{"compound": "trigonal Tl₂HfF₆", "space_group": "No. 164", "method": "HSE06", "theoretical energy gap [eV]": 5.98}
{"compound": "tetragonal BaCu₂S₂", "space_group": "No. 139", "method": "HSE06", "magnetic moment [μB per atom]": 0.00}
{"compound": "tetragonal Pt₄Se₃Br₂", "space_group": "No. 119", "method": "HSE06", "theoretical Eg (direct) [eV]": 1.57}
{"compound": "monoclinic SrV₈O₂₀", "space_group": "No. 3", "method": "HSE06", "magnetic moment [μB per atom]": 0.00}